{"formula": "non-crystalline In–Ga–Zn oxide with [In]:[Ga]:[Zn] = 10:1:1", "case": "O atom (bonded to 4 In at 2.14 to 2.28 Å), defect-free, melt-quenched sample 6", "xc": "r2SCAN with semicore states", "remark": "such values missed their lab check; a learned potential made the glass", "¹⁷O C_Q [MHz]": 3.50}
{"formula": "amorphous Al2O3 with an OH coverage of 7.2 nm⁻²", "case": "etch step *Al + *OH + HI(g) → *Al-I + H2O(g) (HI turning OH into H2O), periodic surface cell, 1.11 nm² in area", "xc": "r2SCAN+rVV10", "remark": "not checked against measurements; a better way to the gas may need less; a higher saddle may lie on the way; a lower path may exist; one patch of a glass that a learned potential made; other bonds change too; the saddle covers only a later part of the step; the surface is metastable, as it has a lower form", "overall energy barrier, desorption included (largest energy rise from any state to any later state) [eV]": 0.66}
{"formula": "reaction AlCpI2* → AlCpI* + I* on Al/Rh-terminated RhAl(110)", "xc": "optB88-vdW//rev-vdW-DF2", "remark": "the same calculation in rev-vdW-DF2 missed its lab check; an adsorbate's ring lies on the surface, and has nearly left its metal", "energy barrier for the surface reaction from the adsorbed initial state [eV]": 0.11}
{"formula": "Si vacancy near the SiO2/4H-SiC(1-100) interface", "case": "4-fold C-coordinated site in 4H-SiC, 5.6 Å away from interface 2", "xc": "HSE", "remark": "one site in one model; the defect moves or rebonds away from this site", "net spin moment of the cell at charge 0 [μB]": 2, "closest C–C distance across the vacancy at charge 0 [Å]": 1.56, "highest Hirshfeld atomic spin density, on C, q = 0 [μB]": 0.48}